Within vdW-DF2, the neutral V_O defect (5-fold site) in Ba2CuZnO4 [#123] (32 atoms per supercell, pure elements as reference) is found to have a formation enthalpy of 3.9 eV.
Within DFT (PBEsol), Ba4Ir3RhSb4F4 [#121] is found to have a formation energy per atom of -1.8 eV per atom.
Pb5SnSe4S2 [#10] was studied in hybrid DFT (HSE06), where its formation energy referenced to the P2/m phases of Pb5SnS6 and Pb5SnSe6 equals 9.838 meV/atom.
the (110) CuBiSF2 surface [#63] (film thickness 11.0 Å) was studied in hybrid DFT (HSE06), where its ionization potential (IP) equals 6.4 eV.
the (11-20) Sc2SbS surface [#166] (film thickness 9.5 Å) was studied in DFT (r2SCAN), where its work function φ equals 3.7 eV.
Within hybrid DFT (HSE06), a (001) film of LaAuIn (slab thickness of about 12 Å, indexed in the ordered cell, La atoms nearest the surface replaced with Sr) is found to have a N(E) within ~0.2 eV of EF of 0.576 states/eV per atom.
Within PET-OMat-S (machine-learned potential), YRh2GaSi [#129] is found to have a Voigt–Reuss–Hill shear modulus of 38.60 GPa, an E_Hill of 106.0 GPa, a C11 of 177.8 GPa, a C12 of 112.7 GPa, a C13 of 124.0 GPa and a C33 of 178.5 GPa.
The neutral Ni_P defect (site 2 of 3) in Sr2CuNi3P4 [#115] (30 atoms per supercell, pure elements as reference) was studied in DFT (r2SCAN), where its formation enthalpy equals 1.3 eV.
Within r2SCAN+rVV10, Ta2NbWS8 [#156] is found to have a N(E) within ~0.4 eV of EF of 0.490 states/eV per atom.
A (10-11) film of IrRh2In4 (slab thickness of about 8 Å, indexed in the ordered cell, In atoms nearest the surface replaced with Ga) was studied in DFT (PBEsol), where its work function φ equals 4.4 eV.
Within DFT (r2SCAN), the P_O defect (6-fold site) in Sr6ZrO8 [#225] (doped with 6.25% phosphorus) is found to have a lattice parameter a of 10.34 Å, an average distance from the dopant site to its 6 nearest neighbors of 2.749 Å and a lattice volume change on a per-atom basis of 5.298 %.
The Ag_Ir defect (4-fold site) in La2Ir3CuP4 [#21] (1 of 9 replaced) was studied in hybrid DFT (HSE06), where its N(E) within ~0.4 eV of EF equals 0.270 states/eV per atom.
Within BEEF-vdW, a sheet of Ag2RuBr6 [#148] (1-layer slab) is found to have an energy of cleavage of 0.2 J m-2.
Within DFT (r2SCAN), Cd substituting for Ca (11-fold site) in Ca3SiO [Imma] (16.7% Cd) is found to have a lattice parameter a of 6.610 Å, a b of 9.510 Å, a cell length c of 6.610 Å, an average distance from the dopant site to its 2 nearest neighbors of 2.631 Å and a lattice volume change on a per-atom basis of 0.164 %.
Within M06, c-Zr3N4 [#220] is found to have a calculated electronic band gap of 2.5 eV. When it is measured, the band gap is 1.6 eV (cubic (c-Zr3N4)).
Within DFT (PBEsol), TaRhSi [Pnma] (remark: doubtful: the average over energy may be far from the value at the Fermi level itself, and can even change the other way) is found to have a N(E) within ~0.4 eV of EF of 0.341 states/eV per atom.